First-principles data

| Formula | Space group | Case | Functional | Remark | CBM effective mass [m_0] |
|---|---|---|---|---|---|
| TiSiC2 | P63mc | - | LDA | - | 0.33 |
| NaBaHfBiO6 | F-43m | -0.75% uniaxial strain along [110] | r2SCAN | doubtful | 0.36 |
| H2Sb2HfO6 | P-3m1, no. 164 | - | PBE | - | 0.53 |
| InGa3AlP5 | R3m, no. 160 | - | LAK | - | 0.34 |
| Hf2ZrGe3N8 | P1, no. 1 | - | r2SCAN+D3(BJ)-ATM | - | 1.32 |
| RbNaBeF4 | P6_3, no. 173 | - | MS2 | - | 0.62 |
| Zr3S5Se | P3m1 | - | LDA | doubtful: the gap is so narrow that the bands may be inverted | 0.53 |
| MoW3S8 | Imm2, no. 44 | (001) in-plane biaxial strain of +1.6% | optB88-vdW | doubtful | 0.61 |